Calculated properties

non-crystalline Ga-Zn oxide of metal composition Ga:Zn = 1:2, 48 Zn atoms, defect-free, quenched sample 6; DFT-r2SCAN (remark: not checked against measurements; a learned potential made the glass); SD over atoms of the Zn 1s chemical shift (initial state): 0.34 eV; minimum initial-state Zn 1s binding energy shift relative to the mean: -0.56 eV; maximum initial-state Zn 1s binding-energy shift relative to the mean over these atoms: 0.82 eV
TiSi (Pnma), Al migration by the vacancy mechanism, on Si's site, paired with a vacancy of Si, axes b < c < a, rich limits set by the pure elements or spontaneous vacancies, ignoring other compounds; RPBE on r2SCAN geometries (remark: the same calculation in r2SCAN missed its lab check; diffusion in real samples may be far faster); diffusion activation energy at the equilibrium vacancy concentration under Ti-rich conditions: 3.87 eV; diffusion activation energy at the equilibrium vacancy concentration under Si-rich conditions: 5.35 eV
amorphous ZrF4, reaction ZrH4* → Zr vacancy + ZrH4(g) at a top Zr atom (originally bonded to 6 F), 1.39 nm² cell; ωB97M-V//r2SCAN+rVV10 (remark: not checked against measurements; one site of one small amorphous model); E_des(etch product): 4.13 eV
amorphous form of Ga2O3, O atom (bonded to 4 Ga; 2.57 Å from the defect) at interstitial H (charge -1; as H on metal; nearest metals Ga at 1.5 Å, Ga at 2.2 Å, Ga at 2.7 Å, Ga at 2.8 Å and Ga at 2.9 Å); HSE06 on r2SCAN geometries (remark: such values missed their lab check; a learned potential made the glass; usually not the lowest form at this charge); nuclear quadrupole coupling constant C_Q of ¹⁷O: 2.43 MHz
α-cristobalite SiO2(101) with 4.9 Q³ silanols/nm², surface O atom (bonded to Si, and to Sb of the adsorbate; 0.3 Å below the adsorbate-free surface's top heavy atom) beside the adsorbed product of the step O-H* + Sb(OEt)3 → O-Sb(OEt)2* + EtOH, coverage 0.61 per nm²; r2SCAN ΔSCF on r2SCAN+rVV10 geometries (remark: its lab check passed, but had no case like this; the product may have lower forms); ΔBE_initial(O 1s) vs. substrate peak: -0.33 eV
uncovered (0001) face of ruthenium, band of the rock of CH3 bonded to C (mixed with the skeletal bend at CH bonded to two C and O; the 4th highest in wavenumber of 4 such; one mode per cell) at the reacting site after the step AlMe2(OiPr) → AlMe(OiPr)* + Me*, 1.0 nm² cell; r2SCAN+rVV10 (remark: the product may have lower forms); band composition (share of the assigned motion): 48 %
GaP (F-43m), recoiling Ga atom, bonded to 4 P, 144-atom cell at 0 K, kicked about 3° off [110], 38° from pointing at a bonded neighbour, on a line that passes 0.2 Å from the Ga atom 3.9 Å ahead, one trajectory after a recoil of 14.3 eV; r2SCAN molecular dynamics; number of surviving Ga vacancies: 1; number of surviving P vacancies: 0.00; residual misplaced atom count (interstitial, shifted or anti-site): 1; number of atoms relocated to another lattice site of their own species: 0.00; final PKA displacement: 4.6 Å
MoP (P-6m2), Ta diffusing by the vacancy mechanism, on Mo's site, paired with a vacancy of Mo; optB86b-vdW on r2SCAN geometries (remark: not checked against measurements; a structure wasn't relaxed in its final electronic state); binding energy of the solute–vacancy pair (positive values mean binding): 0.08 eV
wurtzite BeO, defect pair of Be-site Mg and a Be monovacancy, in the lowest form on its migration path; DFT-PBEsol (remark: a rival form or path lies close; not checked against measurements); algebraically smallest eigenvalue of P_ij, the elastic dipole tensor, in the -2 charge state with E_F at the valence-band edge (positive if the crystal expands): 7.4 eV; middle of the three eigenvalues of the elastic dipole P, charge state q = -2, Fermi level pinned at the VBM, P > 0 for expansion: 23.8 eV; most positive principal value of the elastic dipole tensor for charge state -2, Fermi level pinned at the VBM (positive for an expansive defect): 23.9 eV
amorphous form of In2O3, O atom (bonded to 4 In; 3.20 Å from the defect) at an O vacancy (charge +2; the missing O was bonded to 4 In; nearest metals In at 2.4 Å, In at 2.4 Å, In at 2.4 Å, In at 2.5 Å and In at 3.1 Å); DFT-r2SCAN (remark: not checked against measurements; a learned potential made the glass; without the cell's charged background, about 0.2 eV higher per unit of positive charge; with the core hole its sign may differ); initial-state O 1s binding energy relative to the average for oxygen in the defect-free film: 0.11 eV; initial-state ΔBE(O 1s) vs. the same atom without the defect: 0.30 eV
clean Re(0001) single-crystal surface, ordered monolayer of the carboxylic acid C19H38O2 (R-COOH → RCOO* + ½ H2, R = octadecyl), 4.36 molecules per nm², 2 per cell; rev-vdW-DF2 (remark: not checked against measurements); reaction energy per molecule relative to the uncoated surface and gas-phase molecules (negative = favorable): -2.90 eV; reaction energy per unit area relative to the uncoated surface and gas-phase molecules (negative = favorable): -12.6 eV/nm²; work function of the bare surface: 5.28 eV
bare GaAs(110) surface, surface Ga atom (bonded to 3 As, and to Cl of the adsorbate; 0.6 Å below the adsorbate-free surface's top heavy atom) beside intact adsorbed Cl2, coverage 0.74 per nm²; PBEsol ΔSCF on r2SCAN+rVV10 geometries (remark: its lab check passed, but had no case like this; at best metastable, as a reacted form is lower); ΔBE(Ga 2p3/2) vs. the substrate peak: 0.25 eV
CMo2 (Pbcn), solute Mg atoms, rich limits set by the pure elements or spontaneous vacancies, ignoring other compounds; RPBE on r2SCAN geometries (remark: the same calculation in r2SCAN missed its lab check); equilibrium activation energy for diffusion by the Mo vacancy mechanism, relative to its most stable site (Mo-rich limit): 5.03 eV; equilibrium activation energy for diffusion by the Mo vacancy mechanism, relative to its most stable site (C-rich limit): 4.76 eV
hydroxylated m-ZrO2 (001) surface, bridging OH density 7.5 nm⁻², following replacement of 1.9 OH nm⁻² by Cl, reaction OH(surface) + 1/2 Cl2(g) → Cl(surface) + 1/2 O2(g) + 1/2 H2(g), 1.07 nm² cell; r2SCAN+rVV10 (remark: not checked against measurements); ΔE_r averaged over coverage from 0 to this value: 1.52 eV
the reaction 5 Ti(N(CH3)2)4(g) + 4 SiHCl3(g) → Ti5Si4(s) + 20 CH3NCH2(g) + 6 H2(g) + 12 HCl(g); CCSD(T) with measured sublimation enthalpies and rev-vdW-DF2's formation energy of the solid; change in enthalpy on reaction, ΔH, at 298 K: 31.08 eV
reaction 1/2 [NiCl2]2(g) + 2/3 SiH3CH3(g) → Ni(s) + 2/3 SiCl3CH3(g) + H2(g); rev-vdW-DF2 (remark: this method missed its lab check, putting depositions too far uphill); electronic energy of reaction: -2.64 eV; Gibbs reaction energy at 200 °C, all gases at 1 bar each: -2.67 eV; Gibbs reaction energy at 300 °C, all gases at 1 bar each: -2.68 eV; Gibbs reaction energy at 400 °C, all gases at 1 bar each: -2.68 eV
amorphous 2:1:3 indium-gallium-zinc oxide, O atom (bonded to 2 In and 2 Zn at 1.97 to 2.19 Å), defect-free, quenched sample 7; DFT-r2SCAN (remark: such values missed their lab check; a learned potential made the glass); nuclear quadrupole coupling constant C_Q of ¹⁷O: -2.65 MHz; asymmetry parameter η of the electric field gradient tensor: 0.66
O vacancy near the HfO2/In-terminated InP(001) interface, 2.1 Å into the amorphous HfO2 from interface 1, the upper cation-terminated (001) face of InP against HfO2, at a site bonded to 3 Hf; TASK (remark: one site in one model; a metastable level in HSE06; includes a wider rearrangement of the stack; the carrier is trapped on other atoms nearby; not converged with the cell's size; the same calculation in HSE06 missed its lab check); trap energy E_T − E_V for the +1/0 transition, with respect to the InP valence band: 0.74 eV
bare MgO(100) surface, surface Mg atom (bonded to 5 O; 2.2 Å below the adsorbate-free surface's top heavy atom) beside intact adsorbed Mo(CO)6, coverage 0.71 per nm²; PBEsol ΔSCF on r2SCAN+rVV10 geometries (remark: its lab check passed, but had no case like this; a bond of the surface opens); ΔBE(Mg 2p3/2) vs. the substrate peak: 0.44 eV
amorphous SrTiO3, reaction Sr-O + HCl → Sr-Cl + H-O of one molecule with one Sr-O bond, at one 2.59 Å bond picked as typical, with the attacked Sr bonded to 7 O, and the leaving O to 1 Ti and 3 Sr at angles of 89°, 97° and 110° to the bond; PBE0-D3(BJ) on r2SCAN+rVV10 geometries (remark: the same calculation in r2SCAN+rVV10 missed its lab check on reaction energies; a learned potential made the glass; other bonds change too; the search is unsure in glasses with a metal; the molecule falls apart with no barrier; includes a lasting rearrangement of the glass); net reaction energy E_rxn (reference: molecule in vacuum and empty glass matrix, negative values favorable): -0.50 eV
2H-AlN, defect pair of Al-site Ti and Al-site Y, charge -1, spin 1, about Cs symmetry, nucleus: Al with 4 N at 1.81 to 1.92 Å, 3.32 Å from the atom with the most spin, mean of 2 alike; DD-PBE0 on HSE06 geometries (remark: the sign means little, as η is near 1); ²⁷Al C_Q: 5.94 MHz
α-Al2O3, defect pair of Al-site C and Al-site Ga, charge 0, spin 1/2, about C1 symmetry, nucleus: O with 4 Al at 1.84 to 1.97 Å, 2.57 Å from the atom with the most spin; DFT-HSE06 (remark: this charge is never the stable one); ¹⁷O A-tensor eigenvalue of smallest magnitude: -3.70 MHz; oxygen-17 hyperfine interaction tensor eigenvalue with the middle absolute value: -3.90 MHz; largest-magnitude principal value of the ¹⁷O hyperfine tensor: -11.9 MHz; core-polarization contribution to the ¹⁷O isotropic hyperfine coupling constant: 1.70 MHz
Si-I, Bi-vacancy complex, charge +1, spin 1, about Cs symmetry, nucleus: Bi with 3 Si at 2.74 to 2.77 Å, part of the defect, 3.31 Å from the atom with the most spin; PBEsol on HSE06 geometries (remark: the ground state is unsure; not a gapped ground state in this method; the isotropic part lacks core polarization); ²⁰⁹Bi isotropic hyperfine parameter a: 2203 MHz; anisotropic ²⁰⁹Bi hyperfine constant b (A∥ = a + 2b): 13.7 MHz
amorphous In-Ga-Zn oxide (In:Ga:Zn = 4:1:1), O atom (bonded to 2 In, 1 Ga and 1 Zn; 2.90 Å from the defect) at interstitial H (charge +1; as a hydroxyl; nearest metals In at 2.5 Å, In at 2.6 Å, In at 2.6 Å, In at 2.7 Å and Ga at 2.8 Å); DFT-r2SCAN (remark: such values missed their lab check; a learned potential made the glass); nuclear quadrupole coupling constant C_Q of ¹⁷O: -2.04 MHz; asymmetry parameter η of the electric field gradient tensor: 0.32
amorphous 1:4:1 indium-gallium-zinc oxide, O atom (bonded to 1 Ga and 2 Zn; 2.90 Å from the defect) at an O vacancy holding one H (charge +1; as H on metal; the missing O was bonded to 1 In and 2 Ga; nearest metals Ga at 1.8 Å, Ga at 1.9 Å, In at 2.4 Å, Ga at 3.2 Å and Ga at 3.5 Å); HSE06 on r2SCAN geometries (remark: such values missed their lab check; a learned potential made the glass); nuclear quadrupole coupling constant C_Q of ¹⁷O: 5.54 MHz
amorphous 5:1:3 indium-gallium-zinc oxide, Ga atom (bonded to 5 O; 3.73 Å from the defect) at an O vacancy holding two H (charge +2; as one H on metal and a hydroxyl; the missing O was bonded to 2 In and 2 Zn; nearest metals In at 1.9 Å, Zn at 2.1 Å, Zn at 2.2 Å, In at 2.6 Å and Zn at 3.7 Å); DFT-r2SCAN (remark: not checked against measurements; a learned potential made the glass; without the cell's charged background, about 0.2 eV higher per unit of positive charge; with the core hole its sign may differ); initial-state Ga 1s binding energy relative to the average for gallium in the defect-free film: -0.11 eV; initial-state ΔBE(Ga 1s) vs. the same atom without the defect: 0.15 eV
fluorinated anatase TiO2(001), with 4.7 terminal F per nm², recoil ejection of Ti from the surface, kick along the outward normal to the Ti atom, which has 5 Ti-O bonds to the surface and lies 1.67 Å below the highest atom, 1.28 nm² cell at 0 K, one trajectory after a recoil of 15.93 eV, the departing fragment being the kicked atoms with any ligands that hung on them, less any that have broken away; r2SCAN molecular dynamics; force pulling the departing fragment back at t = 6.91 fs: 7.09 eV/Å; force pulling the departing fragment back at t = 14.71 fs: 5.59 eV/Å; force pulling the departing fragment back at t = 22.19 fs: 7.21 eV/Å; force pulling the departing fragment back at t = 33.7 fs: 6.91 eV/Å; force pulling the departing fragment back at t = 48.89 fs: -3.85 eV/Å; force pulling the departing fragment back at t = 65.46 fs: 6.17 eV/Å
Zn-on-Hf substitutional defect near the amorphous HfO2/amorphous InGaZn4O7 heterointerface, 1.1 Å into the amorphous HfO2 from interface 2, at a site bonded to 6 O; DFT-HSE06 (remark: one site in one model; a metastable level; not converged with the cell's size; this method missed its lab check; includes rebonding); vertical trap level E_T − E_V(a-InGaZn4O7) for charge -1 → -2: 2.77 eV; reorganisation energy released in charge state -2 after vertical charge transition from -1: 1.55 eV; ΔQ = (Σ m_i ΔR_i²)^½ between charge states -1 and -2: 4.4 amu^½ Å
amorphous InGaZnO4 (cooled at 3 K/ps), Ga atom (bonded to 4 O; 3.43 Å from the defect) at an O vacancy holding one H (charge -1; as H on metal; the missing O was bonded to 2 In and 2 Zn; nearest metals In at 1.7 Å, Zn at 1.9 Å, In at 2.1 Å, Zn at 2.4 Å and Ga at 3.4 Å); DFT-r2SCAN (remark: such values missed their lab check; a learned potential made the glass; it may ionize in a larger cell; metals trap two of the electrons, and in HSE06 such forms are almost never as stable as charge +1); ⁷¹Ga quadrupolar coupling constant C_Q: -17.7 MHz; asymmetry parameter η of the electric field gradient tensor: 0.37
Ga(C2H5)(NH2)2 + NH3 → Ga(NH2)3 + C2H6 (gas-phase protonolysis); PBE0-D3(BJ)//ωB97X-D3(BJ) (remark: the same calculation in ωB97M-V missed its lab check on activation energies); enthalpy barrier at 298 K with respect to the free reactants on the singlet potential energy surface: 93.3 kJ mol⁻¹
CuAl2 (I4/mcm), Ti-N pair (Ti on Al's site and interstitial N), θ phase structure, 96-site supercell, 4.54 Å apart, sharing no host neighbours, N beside 4 Al; DFT-r2SCAN (remark: not checked against measurements); E_bind (> 0 attractive, < 0 repulsive): 0.075 eV
β-Si3N4(0001) with 6.0 NH2 and 6.0 NH per nm², band of the antisymmetric Ru-C stretch of C bonded to O and Ru (mixed with the skeletal bend at C bonded to three C and Ru; one mode per cell) at the reacting site after the step Ru(dmbd)(CO)3 → Ru(dmbd)(CO)2* + CO (dmbd = 2,3-dimethylbutadiene), 1.5 nm² cell; rev-vdW-DF2 (remark: the product may have lower forms); d_avg of the bonds involved in the stretching mode: 1.878 Å